Simulation summary

Within r2SCAN with HSE06 band edges, the GaP(110)–Sc$_3$Si$_5$ interface (remark: this method failed a lab check: a barrier's change between two contacts on one III–V crystal; this method failed a lab check: a barrier's change between two nitrides or other such compounds on Si or Ge) is found to have an n-type Schottky barrier of 0.98 eV and a p-type Schottky barrier of 1.25 eV. amorphous Ta$_2$Ti$_2$O$_9$/GaN was studied in DFT-r2SCAN (remark: a learned potential made the glass), where its insulator mass density ρ equals 5.246 g cm⁻³ and its ε$_∞$ of the gate dielectric equals 4.205. Within r2SCAN+rVV10 with HSE06 band edges, hexagonal WN(10-10) on tetragonal LaOF(001) (remark: this method failed a lab check: a barrier's change between two metals on one substrate) is found to have an n-type Schottky barrier of 3.46 eV and a p-type Schottky barrier of 2.93 eV. P-3m1 CaMg2Bi2(0001) on P-4m2 AlGaAs2(001) [zincblende (100)] was studied in r2SCAN+rVV10, where its work of separation equals 1.02 J/m2, its minimum interfacial distance equals 2.54 angstrom and its interface dipole potential equals -1.19 eV. 1L ZrNCl in contact with AuAl$_2$(111) was studied in r2SCAN+rVV10 with HSE06 band edges (remark: this method failed a lab check: a barrier's change between two contacts, against spectra), where its n-type Schottky barrier equals 0.123 eV and its p-type Schottky barrier equals 2.758 eV. a cubic InP(100)/tetragonal AlGaAs$_2$(001) [zincblende (100)] heterostructure, lattice match 4 was studied in r2SCAN+rVV10 with dielectric-dependent hybrid r2SCAN band edges (remark: not checked against measurements), where its hole barrier from InP into AlGaAs$_2$ equals -0.20 eV and its electron barrier from AlGaAs$_2$ into InP equals -0.52 eV. amorphous Sm$_{0.6}$Ta$_{0.4}$O$_{1.9}$/InP was studied in r2SCAN with hybrid band edges (remark: a learned potential made the glass; this method failed its lab check; 4f levels left out), where its electron barrier from InP into Sm$_{0.6}$Ta$_{0.4}$O$_{1.9}$ equals 2.298 eV and its hole barrier from InP into Sm$_{0.6}$Ta$_{0.4}$O$_{1.9}$ equals 2.203 eV. Within r2SCAN with HSE06 band edges, the AlN(0001)–LaSe interface (remark: this method failed its lab check) is found to have an n-type Schottky barrier of 0.58 eV and a p-type Schottky barrier of 5.03 eV. P63/mmc Ti2GaN(0001) on P63mc CdSe(0001)A was studied in r2SCAN+rVV10 (remark: this method failed a lab check: work of separation), where its work of separation equals 2.71 J/m2. Fe(110) on La2SiO5(−101) (X1 oxyorthosilicate structure) was studied in r2SCAN+rVV10 with HSE06 band edges, where its n-type Schottky barrier equals 2.42 eV. Nb4N5 on InGaAs2(001) was studied in r2SCAN with HSE06 band edges (remark: this method failed its lab check), where its n-type Schottky barrier equals 0.03 eV and its p-type Schottky barrier equals 0.49 eV. a Si$_{1-x}$Ge$_x$ (x = 0.4375)/Si heterostructure (substrate: Si(110)) was studied in HSE06 + spin-orbit coupling, where its electron barrier from Si$_{0.5625}$Ge$_{0.4375}$ into Si equals -0.100 eV, its hole barrier from Si$_{0.5625}$Ge$_{0.4375}$ into Si equals 0.471 eV, its calculated energy gap of Si$_{0.5625}$Ge$_{0.4375}$ equals 0.752 eV and its calculated energy gap of Si equals 1.123 eV. Within DFT-r2SCAN, the interface between RhZr and amorphous Al$_2$O$_3$ (remark: a learned potential made the glass; this method failed a lab check: effective work function on HfO₂) is found to have an effective work function (EWF) of 3.814 eV. Within r2SCAN+rVV10, P-6m2 InSe(0001) on Fm-3m K2SiF6(111) is found to have a work of separation of 0.17 J/m2, a minimum interfacial distance of 3.32 angstrom and an interface dipole potential of 0.23 eV. cubic BP(110)/cubic ZnTe(110) was studied in r2SCAN+rVV10, where its work of separation equals 0.72 J/m2, its minimum interfacial distance equals 2.33 angstrom and its interface dipole potential equals 0.82 eV. the AlAs(001)–AuCu interface was studied in DFT-r2SCAN, where its γ$_{int}$ equals 0.65 J/m2.